Calculated properties

dimolybdenum carbide (space group No. 60), Cl trapped at a vacancy of Mo, Cl with 3 Mo and 4 C neighbors, host C shifted to off-lattice positions
functional: r2SCAN
shortest chlorine-molybdenum distance: 2.34 angstrom
shortest chlorine-carbon distance: 2.70 angstrom
Cl–vacancy distance (vacancy on the nearest ideal Mo site): 0.99 angstrom
separation between the chlorine atom and the closest vacant carbon lattice site: 1.8 angstrom

molybdenum phosphide (space group No. 187), Cl diffusing interstitially, Cl replacing P by kick-out, maximum-energy transition state for migration along [001], coordination of Cl: 4 Mo + 2 P, host P shifted off lattice sites
functional: r2SCAN
shortest chlorine-molybdenum distance: 2.25 angstrom
shortest chlorine-phosphorus distance: 2.32 angstrom
Cl–vacancy distance (vacancy on the nearest ideal P site): 0.57 angstrom

Mo3Si (space group Pm-3n), Cl migration by the interstitial mechanism, at the highest saddle for diffusion in three dimensions, Cl next to 3 Mo and 2 Si
functional: r2SCAN
shortest chlorine-molybdenum distance: 2.20 angstrom
shortest chlorine-silicon distance: 2.43 angstrom
separation of the chlorine atom from the closest ideal Cl-neighboring molybdenum lattice site: 1.73 angstrom
site-to-site distance d for the Cl jump: 1.45 angstrom